{"compound": "α-Al2O3", "space_group": "R-3c", "system": "Ni on Al's site, charge 0, spin 1/2, about C1 symmetry, nucleus: Ni with 6 O at 1.87 to 2.01 Å, part of the defect and with the most spin", "method": "r²SCAN on HSE06 geometries", "remark": "transition-metal guests' couplings missed their lab check; much of the isotropic part may be the PAW potential's error; the orbital term is left out, and may be large", "isotropic component of the nickel-61 hyperfine tensor [MHz]": 68.0}
{"compound": "hexagonal La2O3", "space_group": "P-3m1", "system": "Ni on La's site, charge 0, spin 3/2, about C3v symmetry, nucleus: Ni with 4 O at 1.86 to 1.94 Å, part of the defect and with the most spin", "method": "r²SCAN on HSE06 geometries", "remark": "transition-metal guests' couplings missed their lab check; much of the isotropic part may be the PAW potential's error; the orbital term is left out, and may be large", "isotropic component of the nickel-61 hyperfine tensor [MHz]": 43.9}